SnSi₂Ge₃ in I-4m2, #119, (100) surface plane, H-capped slab of thickness 6.1 Å
functional: GGA-PBEsol
excess energy per unit surface area vs. the bulk and free H₂ molecules: 0.290 J/m2

4H-carborundum, (10-10) surface plane, H-capped slab of thickness 8.0 Å
functional: PBE+D4
remark: doubtful: it includes the strain energy of another functional's geometry
excess energy per unit surface area vs. the bulk and free H₂ molecules: 0.230 J/m2

germanium, (110) surface plane, H-capped slab of thickness 6.1 Å
functional: PET-MAD-S 1.6 (machine-learned potential)
excess energy per unit surface area vs. the bulk and free H₂ molecules: 0.441 J/m2

hexagonal diamond (carbon), (10-11) surface plane, H-capped slab of thickness 6.8 Å
functional: WC
remark: doubtful: it includes the strain energy of another functional's geometry
excess energy per unit surface area vs. the bulk and free H₂ molecules: -0.936 J/m2

ordered Sn₀.₂₅Ge₀.₇₅ in P-3m1, #164, (10-10) surface plane, H-capped slab of thickness 3.6 Å
functional: PET-OMat-S (machine-learned potential)
excess energy per unit surface area vs. the bulk and free H₂ molecules: 0.224 J/m2

ordered Si₀.₅Ge₀.₅ in R-3m, #166, (11-20) surface plane, H-capped slab of thickness 7.9 Å
functional: PET-OMAD-S (machine-learned potential)
excess energy per unit surface area vs. the bulk and free H₂ molecules: 0.214 J/m2

ordered Sn₀.₅Ge₀.₅ in Pmma, #51, (001) surface plane, H-capped slab of thickness 18.5 Å
functional: GGA-PBEsol
excess energy per unit surface area vs. the bulk and free H₂ molecules: 0.773 J/m2

elemental silicon, (001) surface plane, H-capped slab of thickness 9.6 Å
functional: GGA-PBE
excess energy per unit surface area vs. the bulk and free H₂ molecules: 0.467 J/m2

ordered Si₀.₅Sn₀.₅ in Ama2, #40, (100) surface plane, H-capped slab of thickness 4.2 Å
functional: GGA-PBEsol
remark: doubtful: the reference from which the result counts may be unsound
excess energy per unit surface area vs. the bulk and free H₂ molecules: 0.205 J/m2

SnGe₂ in P3m1, #156, (11-20) surface plane, H-capped slab of thickness 8.5 Å
functional: WC
remark: doubtful: it includes the strain energy of another functional's geometry
excess energy per unit surface area vs. the bulk and free H₂ molecules: 0.271 J/m2

lonsdaleite-type elemental tin, (0001) surface plane, H-capped slab of thickness 7.6 Å
functional: PET-OMAD-S (machine-learned potential)
excess energy per unit surface area vs. the bulk and free H₂ molecules: 0.408 J/m2

SnGeSi₄ in Cm, #8, (010) surface plane, H-capped slab of thickness 8.0 Å
functional: PET-OMAD-S (machine-learned potential)
excess energy per unit surface area vs. the bulk and free H₂ molecules: 0.188 J/m2